[r²SCAN] low-density amorphous InGaZnO4 (5.53 g/cm³), O atom (bonded to 3 In and 1 Ga; 3.38 Å from the defect) at interstitial H (charge -1; as H on metal; nearest metals In at 1.8 Å, In at 2.1 Å, Zn at 2.9 Å, In at 3.4 Å and In at 3.5 Å) (remark: such values missed their lab check; a learned potential made the glass; usually not the lowest form at this charge): ¹⁷O quadrupolar coupling constant C_Q = -2.73 MHz, asymmetry η_Q of the quadrupole coupling tensor = 0.12
[PBEsol on HSE06 geometries] monoclinic hafnium(IV) oxide, Hf self-interstitial, charge +3, spin 1/2, about C1 symmetry, nucleus: O with 4 Hf at 2.02 to 2.23 Å, 2.02 Å from the atom with the most spin: ¹⁷O isotropic hyperfine coupling constant = -0.32 MHz, ¹⁷O anisotropic hfi parameter (A∥ − a)/2 = -4.02 MHz, quadrupolar coupling constant χ of oxygen-17 = -2.08 MHz, Voronoi spin population of the atom = 0.034 electrons
[PBEsol on r²SCAN geometries] interstitial Ir solute atom in hydrogenated amorphous silicon carbonitride SiCN:H (39% H), charge state 0, averaged over the lowest-energy site in each cell (remark: not checked against measurements; the glass is a bond-switching model): solution energy referenced to bulk Ir = 1.89 eV, formation energy with μ_Ir set to the energy of an isolated Ir atom = -6.49 eV
[ωB97M-V without VV10//ωB97X-D3(BJ)] gaseous SO2Cl, name: chlorodioxosulfur (remark: not checked against measurements): electronic contribution to the mean static polarizability = 6.59 Å^3
[B2GP-PLYP-D3(BJ)//ωB97X-D3(BJ)] process TaO2(g) + e⁻ → TaO(g) + O⁺(g) + 2e⁻ (remark: not checked against measurements): thermodynamic threshold (T = 0 K) = 20.50 eV
[RPBE//rev-vdW-DF2] the reaction SiHCl3* → SiHCl2* + Cl* on Si-terminated NiSi2(111) (remark: not checked against measurements): reaction energy with each species adsorbed separately = -0.74 eV
[transition-state theory on rev-vdW-DF2//r²SCAN+rVV10] clean (0001) surface of ruthenium, dicarbonyl(cyclopentadienyl)(ethyl)ruthenium adsorbed on a full inhibitor layer of (dimethylamino)trimethylsilane (bound by SiMe3(NMe2) → SiC5H14N* + ½ H2; 1.9 per nm²), less one molecule per cell,, 1.57 nm² surface unit cell (remark: not checked against measurements; with estimated vibrations): Arrhenius E_a for molecular desorption at 250 °C = 2.84 eV, log10 of the rate coefficient for molecular desorption in s⁻¹ at 150 °C = -13.9, log10 of the rate coefficient for molecular desorption in s⁻¹ at 250 °C = -7.4, log10 of the rate coefficient for molecular desorption in s⁻¹ at 350 °C = -3.0
[r²SCAN+rVV10] a 5-atom Ni cluster on Mo(110), lowest flat-lying form: r_min(Ni-Ni) within the cluster = 2.48 Å, shortest adsorbate–Mo(surface) distance = 2.32 Å, Bader net charge on the supported cluster (positive = electron-deficient) = -1.68 e, μ_spin(cluster), Hirshfeld = 0.0 μB, binding energy of the cluster to the surface, relative to the free cluster in the same frozen geometry (positive if bound) = 15.32 eV
[HSE06-D3(BJ)//r²SCAN+rVV10] fluorinated α-Al2O3(0001), with 15.3 F per nm², reaction AlI2* + F* + HI(g) → AlI3* + HF(g) at a top Al atom (originally bonded to 3 O and 3 F), 1.37 nm² cell (remark: not checked against measurements): reaction energy of ligand uptake = 0.63 eV
[HSE06 ΔSCF] all-amorphous HfO2-on-Al2O3 stack, O atom (bonded to 1 Al at 1.76 Å and 3 Hf at 1.98 to 2.77 Å; 2.2 Å from the defect's centre; 0.3 Å into the amorphous HfO2 from the interface) at an O vacancy (charge 0; 0.5 Å into the amorphous Al2O3 from the interface) in a stack (remark: atoms' shifts narrowly missed their lab check; one small model of the interface): O 1s core-level shift relative to the same atom in the defect-free structure = -0.03 eV
[TASK] V_O with added S near the a-SiO2/a-InGaZnO4 interface (model 2), in the amorphous InGaZnO4, 0.5 Å away from interface 1 (remark: one site in one model; the glass itself may hold the carrier; includes a wider rearrangement of the stack; the same calculation in HSE06 missed its lab check): trap energy E_T − E_V for the +2/0 transition, with respect to the a-InGaZnO4 valence band = 0.26 eV
[scalar-relativistic MP2] an isolated pair of neutral Nb and Rh atoms, lowest electronic state found, head-on collision, by centre-of-mass energy (remark: not checked against measurements): distance of closest approach at 100 eV = 1.112 Å, distance of closest approach at 300 eV = 0.904 Å, distance of closest approach at 1000 eV = 0.679 Å, distance of closest approach at 3000 eV = 0.4812 Å
[r²SCAN + harmonic transition-state theory] an extra H atom in amorphous Mo2C, mean over cells, no tunneling (remark: not checked against measurements; for H in metallic glasses such barriers are mostly above the measured ones; a learned potential made the glass; may be off by several orders of magnitude): log₁₀ D (D in m²/s) at 25 °C = -20.6, log₁₀ D (D in m²/s) at 100 °C = -17.7, log₁₀ D (D in m²/s) at 400 °C = -12.7
[r²SCAN+rVV10 with HSE06 band edges] romarchite (tin(II) oxide), P at an interstitial site, under the most favourable growth conditions for the dopant, Δμ_P = -1.46 eV relative to the elemental phase (remark: an unsure finite-size correction; a lower state may be missing; not checked against measurements): defect formation energy of the -1 charge state for E_F at the valence band edge = 3.94 eV, midgap formation energy = 3.81 eV
[r²SCAN+rVV10] otherwise H-passivated Si(001)-2×1 surface with rebonded SB steps, reaction AsH3(g) → AsH2* + H* (dissociative adsorption) at two neighbouring rebonded atoms at a step's foot (bare Ge and bare Ge), surface cell area 4.73 nm² (remark: not checked against measurements): precursor-state adsorption energy before reaction (negative = bound) = -0.72 eV, E_rxn (product vs. separated reactants) = -2.18 eV
[r²SCAN on PBEsol geometries] TiSi (Pnma), randomly placed Ti atoms on Si sites, 12.0 per 100 lattice sites, or 24% of the Si sites (remark: run without spin, though such a defect may be magnetic; the lattice partly rebuilt itself on relaxing; a cell changed shape, which a film might not allow): N(E_F) = 0.73 states/(eV atom)
[r²SCAN+rVV10] monoclinic P21/c HfO2 doped with 6.25% Si on the cation sites, ε_xx = ε_yy = -1% referred to the polar phase's (001) plane, this phase's own lowest-energy orientation, one SQS realization, Hf30Si2O64 (remark: not checked against measurements; the monoclinic phase is strongly distorted): film energy relative to the polar orthorhombic phase (Pca2_1) film = -18.7 meV per formula unit
[LAK on r²SCAN geometries] SiGe (F-43m) with Sb replacing 3.7% of the Si atoms (8.7×10²⁰ cm⁻³), ordered alloy, neutral dopants in a periodic supercell, undoped r2SCAN lattice parameters, without SOC (remark: the same calculation in HSE06 missed its lab check): calculated energy gap change of the dopant-free host with an equal number of excess electrons in a homogeneous neutralizing background = -0.004 eV, optical effective mass m*_opt of the dopant-free host with as many extra electrons and a uniform neutralizing background = 0.385 m0, unscreened plasma energy ħω_p of the undoped host at the same electron density in jellium = 1.76 eV
[r²SCAN ΔSCF] 4H-SiC (P63mc), interstitial Si, 4H polytype, charge 0, on the Si site with 4 C at 1.89 to 1.90 Å, atom: Si with 3 C at 1.78 to 1.97 Å and 4 Si at 2.15 to 2.40 Å, part of the defect (remark: such values missed their lab check; the frozen core may make Si's shifts 10 to 20% too large): Si 2p binding energy minus its site-averaged value in the defect-free lattice = -0.96 eV, initial-state contribution to the Si 2p core-level shift relative to the average over Si sites in the perfect crystal = -0.58 eV, core-hole screening component of the Si 2p XPS chemical shift with respect to the mean over silicon sites in the defect-free crystal = -0.38 eV
[HSE06] diamond cubic elemental silicon (Fd-3m), O at an interstitial site adjacent to H at an interstitial site, most stable configuration of each charge state: transition level ε(+1/-1) measured from the VBM = 0.70 eV, shift per unit pressure of the (+1/-1) defect level measured from the valence band edge, E_T − E_V = -16 meV/GPa, d(E_C − E_T)/dp, +1/-1 level = -2 meV/GPa
[transition-state theory on HSE06-D3(BJ)//r²SCAN+rVV10] non-crystalline SiO2 with 4.1 surface OH groups per square nanometer, reaction SiMe(NMe2)3 → SiC7H21N3(H)* (in which the surface's O-H bond parts, with what it took from the surface in brackets; SiMe(NMe2)3 = tris(dimethylamino)(methyl)silane), surface cell area 1.45 nm², p = 10 Pa (remark: r2SCAN+rVV10 missed its lab check on sticking probabilities; one patch of a glass that a learned potential made; the adsorbed and transition states count from slightly different forms of the surface; the reference surface relaxed to a lower form; the slab has a lower form): k_B T² d ln k/dT for the reaction from the adsorbed state at 250 °C = 0.22 eV, log10[k(250 °C)/s⁻¹] for the adsorbed precursor state reacting = 11.9, log10(r_fwd / s⁻¹) per site at 250 °C, reverse reaction neglected = 4.2
[PBEsol on r²SCAN geometries] ZnO (zinc monoxide) (P63mc), slip by 1/3[2-1-10] on the (0001) plane, on the shuffle plane (remark: not checked against measurements): γ_usf with in-plane atomic positions held fixed and relaxation along the plane normal = 1079 mJ/m²
[scalar-relativistic r²SCAN] B–S pair (neutral atoms, isolated), putative electronic ground state: highest occupied orbital eigenvalue ε_H at 0.07 Å = -2.71 eV, highest occupied orbital eigenvalue ε_H at 0.1 Å = -2.80 eV, highest occupied orbital eigenvalue ε_H at 0.125 Å = -2.66 eV, highest occupied orbital eigenvalue ε_H at 0.15 Å = -2.61 eV, highest occupied orbital eigenvalue ε_H at 0.2 Å = -2.53 eV, highest occupied orbital eigenvalue ε_H at 0.25 Å = -1.18 eV
[LAK on r²SCAN geometries] amorphous In-Ga-O with In:Ga = 1:2, O atom (bonded to 1 In and 2 Ga; to 1 In and 3 Ga without the defect; 3.02 Å from the defect) at interstitial H (charge +1; as a hydroxyl; nearest metals Ga at 2.4 Å, Ga at 2.4 Å, Ga at 2.7 Å, Ga at 2.8 Å and Ga at 3.0 Å) (remark: such values missed their lab check; a learned potential made the glass; includes a lasting rearrangement of the glass): ¹⁷O quadrupolar coupling constant C_Q = -2.62 MHz
[r²SCAN+rVV10] Ni/Cu(111) (single adatom) (remark: this method missed its lab check on barriers): E_d (hopping, easiest direction) = 0.054 eV
[rev-vdW-DF2] adsorbed CH3Cl on Si-terminated C54-TiSi2(111) (remark: this method missed its lab check): adsorption energy E_ads (negative = bound) = -0.31 eV, formation energy taking CH4(g), HCl(g) and H2(g) as reference states = 0.54 eV
[rev-vdW-DF2] O/HfSi(210) (atomic adlayer, Si-terminated substrate, b < c < a), 1.07 nm² surface supercell (remark: not checked against measurements): mean reaction energy per adsorbate for forming the adlayer from O2(g), at 13.1 nm⁻² = -3.98 eV, mean reaction energy per adsorbate for forming the adlayer from O2(g), at 15.0 nm⁻² = -3.94 eV
[optB88-vdW//rev-vdW-DF2] reaction Ti(CH3CH(CH3)O)4(g) + 3 Al(CH3CH(CH2)CH3)3(g) → Al3Ti(s) + 9 CH3C(CH2)CH3(g) + 4 CH3C(CH3)O(g) + 13/2 H2(g) (remark: this method missed its lab check, putting depositions too far uphill): electronic energy change of the reaction, ΔE = 12.51 eV, reaction free energy at 200 °C with each gas at 1 bar = -0.51 eV, reaction free energy at 300 °C with each gas at 1 bar = -2.81 eV, reaction free energy at 400 °C with each gas at 1 bar = -5.12 eV
[HSE06 on r²SCAN+rVV10 geometries] (La_Hf, V_O) defect pair at the 180° domain wall parallel to (100) in the polar orthorhombic Pca2₁ phase of Hf0.5Zr0.5O2, tetragonal distortion pattern reversed, polar layers aligned, cation layers alternating along c, charge state +1, defect pair at (0, 0, 0) and (0.25, -0.25, 0.25) in the nonpolar parent cell, 3-fold coordinated O site, wall area 51 Å² per pair (remark: not checked against measurements; the defect changes its form as the wall passes; a layer can be half reversed, so the wall's places are only nominal; the defect's form is only metastable; the wall slides freely from some places; uncorrected for its images' field, which can attract the wall): defect–domain-wall binding energy (positive = attractive) = 1.652 eV
[r²SCAN+rVV10] gaseous 2,2,6,6-tetramethyl-3,5-heptanedione (enol) (Hthd), O atom (bonded to H and C; donating an H bond to O), molecule in vacuo: interatomic distance between bonded O and H atoms = 1.03 Å, interatomic distance between bonded O and C atoms = 1.32 Å, H···acceptor distance of the hydrogen bond donated to O = 1.49 Å
[r²SCAN] CuAu (P4/mmm), slip by 1/2[1-10] on the (111) plane (remark: not checked against measurements): γ_usf with in-plane atomic positions held fixed and relaxation along the plane normal = 476 mJ/m², position of the unstable stacking fault as a fraction of the slip vector (normal relaxation only) = 0.5, theoretical shear strength from the maximum slope of the γ-surface slip path, with relaxation only perpendicular to the slip plane = 5.72 GPa
[one-shot HSE06 on r²SCAN+rVV10 orbitals and geometries] free-standing α-Ga2O3(11-20) slab (corundum, R-3c) with 7 cation layers, Miller indices referred to a 5.0 × 5.0 × 13.4 Å cell, clean surface (remark: this method missed its lab check; the k-mesh can miss a band edge): E_vac − E_VBM(bulk) averaged over both surfaces = 9.12 eV